Calculated properties

| crystal | symmetry | case | functional | result |
|---|---|---|---|---|
| PtAu₃ | C2/m | v_Pt⁰ center, cell size N_atoms = 32 | r2SCAN | mean outward shift of the defect site's first shell of neighbours -0.035 Å; largest shift of a host atom 0.049 Å |
| Mg₃Ga₁₃ | Amm2 | Al_Ga center (site 3 of 7), sublattice concentration 1/26 | r2SCAN | substitution energy 0.04 eV |
| Cu₂SiSe₃ (100) surface | Cmc2₁ | 17.2 Å slab | LDA | ionization potential 4.96 eV |
| PoSe₃ | Im3̄m | - | HSE06 | density of states within about 0.4 eV of the Fermi level 0.537 states/eV per atom; highest zone-centre vibration of the computed cell 159.6 cm⁻¹ |
| IrO₂ | P4₂/mnm | Pb_Ir center, sublattice concentration 1/8 | SevenNet-0 (machine-learned potential) | substitution energy -0.32 eV |
| HoTl3 | Pm-3m | - | r2SCAN | theoretical band gap 0.00 eV |
| TiW₂Mn | F4̄3m | - | BEEF-vdW | density of states within about 0.4 eV of the Fermi level 0.686 states/eV per atom |
| ordered Mg₁.₅Zn₀.₅ScAu | P4̄m2 | Hg_Zn center, sublattice concentration 1/4 | r2SCAN | density of states within about 0.4 eV of the Fermi level 0.460 states/eV per atom |